DFT results

| Crystal | System | Functional | Remark | Result |
|---|---|---|---|---|
| surface reaction CH3CNHCH2_ads → CH3CNHCH_ads + H_ads on single-crystal Rh(111) | - | RPBE//rev-vdW-DF2 | - | forward activation barrier from the adsorbed reactant 0.36 eV |
| gas-phase reaction PH2(hmds) → PH + SiMe3(NHSiMe3) | hmds: bis(trimethylsilyl)amido | transition-state theory on PBE0-D3(BJ) | not checked against measurements; the products need a change of spin | log10 k∞ (s⁻¹) at 200 °C -11.0; log10 k∞ (s⁻¹) at 300 °C -6.7; log10 k∞ (s⁻¹) at 400 °C -3.7 |
| biaxially strained H-passivated Si(001)-2×1 (ε = +1.5%) | neutral Sn atom on Si's site, 2.44 nm² cell | r2SCAN+rVV10 | - | Hirshfeld charge of the Sn atom (in the top atomic layer) 0.16 e; Hirshfeld charge of the Sn atom (in the second atomic layer) 0.08 e; Hirshfeld charge of the Sn atom (in the third atomic layer (between the dimer rows)) 0.09 e; Hirshfeld charge of the Sn atom (in the third atomic layer (under a dimer row)) 0.08 e; Hirshfeld charge of the Sn atom (in the fourth atomic layer (between the dimer rows)) 0.09 e; Hirshfeld charge of the Sn atom (in the fourth atomic layer (under a dimer row)) 0.07 e |
| process H2O2 + Zr(OH)3(NHZr(OH)3) → Zr(OH)3(OOH) + Zr(OH)3(NH2) in the aqueous phase | undissociated molecules at 1 mol/L in pure water, no explicit solvent | DLPNO-CCSD(T)/CBS//B3LYP-D4 plus ωB97M-V/SMD solvation | checked against only a few measurements | reaction free energy at 25 °C -83.9 kJ/mol |
| aqueous cleavage of the Si-H bond of Si(SiH3)(CH3)(OH)-H (a cluster model of silicon with carbon) by water | 3 further explicit waters, in pure water, associative path | r2SCAN-D4/SMD//B3LYP-D4 | this method missed its lab check | Δ‡G at 25 °C (greatest increase from the reactants or any preceding local minimum) 99.0 kJ/mol; log₁₀(k_TST/s⁻¹) per bond (pure H₂O, 25 °C) -4.6 |
| MgCl(NH2) → Mg(NH2) + Cl (gas phase) | - | PBE0-D3(BJ)//ωB97X-D3(BJ) | not checked against measurements | BDE at 0 K 4.72 eV |
| surface reaction CH2C(ads) + O(ads) → CHC(ads) + OH(ads) on Ir(211) | - | RPBE//rev-vdW-DF2 | a lower path, on which other bonds change too, may exist | activation energy relative to the separately adsorbed reactants 1.94 eV |
| bilayer of MoSSe (S-Mo-Se from the bottom) on MoSe2 with its upper layer shifted 7/12 of the cell's long diagonal from AbA AcA stacking | sites lettered from the bottom, anions in capitals, strained to a common lattice, AbA BaB is at 1/3 | r2SCAN+rVV10 | not checked against measurements | total energy relative to the AbA BaB configuration 19.89 meV per unit cell; van der Waals gap (distance between facing atomic planes) 3.257 angstrom; Δφ (electrostatic potential in vacuum, above minus below) 636.4 mV |